## FeTi2LaO6 [R3]
optB88-vdW results
average DOS within approximately ±0.4 eV of the Fermi level: 0.513 states/eV per atom
near-E_F spin polarization: -74.04 %
maximum local spin moment: 3.395 μ_B

## Al5NiSc3 [P31m], neutral missing Al atom (9-fold site), 27-atom host supercell
DFT-PBEsol results
average DOS within approximately ±0.4 eV of the Fermi level: 0.471 states/eV per atom

## VMn3Se6 [R3], Ti substituting for Mn (site 2 of 3), 1 in 9
DFT (r2SCAN) results
remark: not the ground state
average DOS within approximately ±0.4 eV of the Fermi level: 0.401 states/eV per atom
near-E_F spin polarization: 98.57 %
net μ_spin per cell: 39 μ_B
maximum local spin moment: 4.146 μ_B

## Cu4NaSeS3 [P3m1]
AM05 results
average DOS within approximately ±0.4 eV of the Fermi level: 0.266 states/eV per atom

## CuY4SeS2 [P2/m], Te incorporated on the Se sublattice, 1 in every 4 substituted
DFT (LDA) results
average DOS within approximately ±0.4 eV of the Fermi level: 0.540 states/eV per atom

## ordered Ta0.25Nb0.75Al3 [P2/m], Ga incorporated on the Al sublattice (site 1 of 6), 1 in every 24 substituted
DFT-PBEsol results
average DOS within approximately ±0.4 eV of the Fermi level: 0.174 states/eV per atom

## tetragonal Rh2NiO4, As incorporated on the O sublattice, 1 in every 16 substituted
DFT-PBEsol results
average DOS within approximately ±0.4 eV of the Fermi level: 0.641 states/eV per atom
near-E_F spin polarization: -39.18 %
net μ_spin per cell: 6.821 μ_B
maximum local spin moment: 1.316 μ_B

## MoTa2HfC4 [I-4m2], neutral missing Hf atom, 32-atom host supercell
DFT-PBEsol results
average DOS within approximately ±0.4 eV of the Fermi level: 0.265 states/eV per atom

## Co4Zr3Ge2Si2 [Immm]
optB88-vdW results
average DOS within approximately ±0.4 eV of the Fermi level: 0.698 states/eV per atom

## Pd2AgCo3Sb6 [R-3]
DFT-PBEsol results
average DOS within approximately ±0.4 eV of the Fermi level: 0.621 states/eV per atom
frequency of the highest optical mode at Γ in the computed cell: 241.9 cm⁻¹
mixing energy relative to CoPdSb2 and CoAgSb2 in the P-3m1 structure: 6.207 meV atom⁻¹

## Ca9In4N [P-1], neutral N interstitial, 28-atom cell
N12 results
average DOS within approximately ±0.4 eV of the Fermi level: 0.626 states/eV per atom

## Pt2Mg [I4_1/amd]
DFT-PBEsol results
average DOS within approximately ±0.4 eV of the Fermi level: 0.478 states/eV per atom